First-principles data

Formula & Case & Method & Remark & Initial-state O 1s core-level shift (CLS) from the mean O binding energy in the defect-free film [eV] & Defect-induced initial-state shift in the O 1s binding energy of the same atom [eV] \\
\hline
amorphous InGaZnO$_4$ & O atom (bonded to 2 In, 1 Ga and 1 Zn; 2.86 Å from the defect) at an O vacancy holding one H (charge -1; as H on metal; the missing O was bonded to 2 Ga and 1 Zn; nearest metals Ga at 1.9 Å, Zn at 2.1 Å, Ga at 2.7 Å, Ga at 3.1 Å and Zn at 3.4 Å) & r²SCAN & not checked against measurements; a learned potential made the glass; it may ionize in a larger cell; metals trap two of the electrons, and in HSE06 such forms are almost never as stable as charge +1; without the cell's charged background, about 0.2 eV higher per unit of positive charge; with the core hole its sign may differ & 0.06 & 0.04 \\
amorphous mixed oxide of indium, gallium and zinc in the atomic proportions 5:1:3 & O atom (bonded to 2 In, 1 Ga and 1 Zn; 3.06 Å from the defect) at an O vacancy (charge +2; the missing O was bonded to 3 In and 1 Ga; nearest metals In at 2.3 Å, In at 2.3 Å, Ga at 2.5 Å, In at 2.6 Å and In at 3.4 Å) & r²SCAN & not checked against measurements; a learned potential made the glass; without the cell's charged background, about 0.2 eV higher per unit of positive charge; with the core hole its sign may differ & -0.09 & -0.12 \\
amorphous Ga$_2$O$_3$ & O atom (of a hydroxyl; neighbours Ga at 1.86 Å (which has 5 O), Ga at 1.95 Å (5 O); H at 0.970 Å; 0.97 Å from the defect) at interstitial H (charge +1; as a hydroxyl; nearest metals Ga at 2.3 Å, Ga at 2.3 Å, Ga at 2.8 Å, Ga at 2.8 Å and Ga at 3.2 Å) & r²SCAN & not checked against measurements; a learned potential made the glass; without the cell's charged background, about 0.2 eV higher per unit of positive charge; with the core hole its sign may differ & 1.09 & 2.17 \\
amorphous mixed oxide of indium, gallium and zinc in the atomic proportions 1:1:4 & O atom (bonded to 1 In, 1 Ga and 1 Zn; 3.34 Å from the defect) at an O vacancy holding one H (charge -1; as H on metal; the missing O was bonded to 1 In and 2 Zn; nearest metals Zn at 1.9 Å, Zn at 1.9 Å, In at 2.5 Å, Zn at 3.0 Å and Ga at 3.1 Å) & r²SCAN & not checked against measurements; a learned potential made the glass; metals trap two of the electrons, and in HSE06 such forms are almost never as stable as charge +1; includes a lasting rearrangement of the glass; without the cell's charged background, about 0.2 eV higher per unit of positive charge; with the core hole its sign may differ & 0.18 & 0.07 \\
amorphous mixed oxide of indium, gallium and zinc in the atomic proportions 1:1:2 & O atom (bonded to 1 In, 1 Ga and 1 Zn; 3.50 Å from the defect) at an O vacancy (charge +2; the missing O was bonded to 2 In and 2 Zn; nearest metals Zn at 2.1 Å, In at 2.1 Å, In at 2.5 Å, Zn at 2.7 Å and Zn at 3.3 Å) & r²SCAN & not checked against measurements; a learned potential made the glass; without the cell's charged background, about 0.2 eV higher per unit of positive charge; with the core hole its sign may differ & -0.21 & -0.03 \\
a-InZnO (In:Zn = 1:3) & O atom (bonded to 1 In and 3 Zn; 3.09 Å from the defect) at interstitial H (charge -1; as H on metal; nearest metals Zn at 1.7 Å, Zn at 1.7 Å, Zn at 2.6 Å, Zn at 2.6 Å and Zn at 2.7 Å) & r²SCAN & not checked against measurements; a learned potential made the glass; usually not the lowest form at this charge; without the cell's charged background, about 0.2 eV higher per unit of positive charge; with the core hole its sign may differ & 0.48 & 0.01 \\
a-InZnO (In:Zn = 1:5) & O atom (bonded to 3 In and 1 Zn; 2.89 Å from the defect) at an O vacancy holding two H (charge +2; as one H on metal and a hydroxyl; the missing O was bonded to 1 In and 3 Zn; nearest metals Zn at 1.9 Å, Zn at 2.2 Å, In at 2.3 Å, Zn at 2.8 Å and Zn at 3.1 Å) & r²SCAN & not checked against measurements; a learned potential made the glass; without the cell's charged background, about 0.2 eV higher per unit of positive charge; with the core hole its sign may differ & 0.02 & 0.03 \\